At the r2SCAN-D4//PBE0-D3(BJ) level, the gas-phase reaction SiCl3(NEtMe) → SiHCl3 + MeN=CHMe (remark: not checked against measurements) shows a H_TS − H_reactants at 298 K, single step of 264.1 kJ/mol.
According to binary-encounter-Bethe (BEB) theory on Hartree-Fock orbitals with an ωB97M-V threshold, gaseous InCl2(Me-amd) (name: dichloro(N,N'-dimethylacetamidinato)indium) (remark: not checked against measurements) has an electron collisional ionisation rate coefficient in a Maxwellian plasma with kT_e = 2 eV of 5.2e-16 m³/s, an electron collisional ionisation rate coefficient in a Maxwellian plasma with kT_e = 3 eV of 4.1e-15 m³/s, an electron collisional ionisation rate coefficient in a Maxwellian plasma with kT_e = 5 eV of 2.8e-14 m³/s and an electron collisional ionisation rate coefficient in a Maxwellian plasma with kT_e = 10 eV of 1.5e-13 m³/s.
At the RPBE on r2SCAN+rVV10 geometries level, ferroelectric orthorhombic (Pca2_1) Hf0.5Zr0.5O2(001) sandwiched between short-circuited Si-terminated MoSi2(001) electrodes (8 cation planes thick, ordered alloy, tetragonal MoSi2 strained to fit the film, abrupt single-domain model, polarization counted from cubic fluorite, polarized from bottom to top, with one O vacancy in the outermost layer at the bottom interface, one per 53 Å², neutral cell) (remark: not checked against measurements) shows an energy of vacancy formation (uncorrected, O2 reservoir at 0 K) of 3.39 eV.
At the RPBE on rescaled r2SCAN geometries level, a freestanding (001) thin film (t = 0.59 nm) of niobium monoarsenide (NbAs) (I41md, no. 109) (thickness: 4 atomic layers, termination: asymmetric (Nb on top), adsorbate: H (ordered, top side only), coverage: 8.3 atoms/nm²) (remark: this method missed its lab check on elements' work functions) shows a mean work function φ (upper and lower surfaces) of 4.96 eV.